Ga$_{3}$Hf$_{3}$Sb$_{3}$Ti$_{7}$ (space group P-62m), neutral vacancy on the antimony sublattice, 32 atoms/cell by HLE17 → mean density of states in a window of roughly ±0.4 eV centred on E$_{F}$ 1.002 states/eV per atom
(11-20)-oriented Ag$_{3}$Mg$_{4}$Sn surface (space group R-3m), 4.7 Å thick film by HSEsol (remark: doubtful: it includes the strain energy of another functional's geometry) → surface energy 0.78 J/m2
Al$_{4}$Co$_{8}$ScZr$_{3}$ (space group Pm-3m) by GGA-PBEsol → polycrystalline transverse sound velocity 3.083 km/s, θ$_{D}$ from the mean sound velocity 433.1 K
HfZrNb4Al8 (space group P4/mmm) by SevenNet-0 (machine-learned potential) → mean atomic volume 17.9 Å^3/atom
Al2NP (space group Pmc21), C substituting for P, 12.5% C by r2SCAN meta-GGA → unit cell dimension a 3.372 angstrom, lattice constant b 6.027 angstrom, cell length c 5.596 angstrom, average of the 4 shortest interatomic distances from the doping site 1.996 angstrom, relative change in volume per atom -3.607 %
SrNiAl2 (space group Cmcm), Tl substituting for Al, 1 in 16 by MS-B86bl → mean density of states in a window of roughly ±0.4 eV centred on E$_{F}$ 0.501 states/eV per atom
AlAu$_{4}$Ga$_{3}$Zr$_{4}$ (space group P-43m) by r2SCAN meta-GGA → v$_{L}$ (polycrystal) 4.657 km/s, polycrystalline transverse sound velocity 2.442 km/s, θ$_{D}$ from the mean sound velocity 296.8 K
MgOSn$_{2}$Sr$_{5}$ (space group Cm) by r2SCAN meta-GGA → highest phonon frequency at q = 0 for the cell used in the calculation 416.7 cm^-1, mixing enthalpy with respect to P-3m1 Sr$_{6}$Sn$_{2}$O and P-3m1 Mg$_{6}$Sn$_{2}$O -16.28 meV/atom
MgCo2B2 (space group I4/mmm), (100) surface, 3.4 Å film by SCAN+rVV10 → mean density of states in a window of roughly ±0.2 eV centred on E$_{F}$ 0.659 states/eV per atom
Br$_{4}$CuGa (space group I-4), neutral vacancy on the bromine sublattice, vs. pure elements, 30 atoms/cell by GGA-PBEsol → E$_{f}$ 2.68 eV
IrCo (space group R-3m), (10-11) surface, 9.1 Å film by GGA-PBEsol (remark: doubtful: this method may have relaxed the cell to another structure than the given one) → surface energy 2.80 J/m2
(1 1 0)-oriented Co$_{2}$O$_{7}$V$_{2}$ surface (space group C2/m), 9.8 Å thick film by PBEsol+DMFT → largest screened d-shell local moment in the paramagnetic phase 2.919 μ_B, largest instantaneous d-shell magnetic moment 2.941 μ_B
CoCu$_{3}$Pt$_{3}$ (space group R3m) by EAM (force field) (remark: without LO-TO splitting) → highest optical phonon frequency at Γ 275 cm^-1
Co$_{3}$NiSe$_{8}$ (space group C2/m) by r2SCAN+rVV10 → average bond length from Se to its 3 closest atoms 2.360 angstrom
B2 PdAl (space group Pm-3m), Si substituting for Pd, 1 in 16 by optB86b-vdW → mean density of states in a window of roughly ±0.4 eV centred on E$_{F}$ 0.299 states/eV per atom
(1 0 0)-oriented AgBr$_{2}$Cs surface (space group P4/nmm), 10.4 Å thick film by DFT-LDA → calculated min. direct gap 2.183 eV